With r2SCAN meta-GGA, we obtain for platinum copper antimonide (Pt8Cu2Sb) (#12) a resistivity times mean free path along worst axis of 16.5 ×10⁻¹⁶ Ω m².